formula & symmetry & method & min. Br–1NN distance [Å] & first-shell Br bond distance (max.) [Å] \\
\hline
O2BrF & No. 9 & HSE06+D3 & 1.591 & 1.596 \\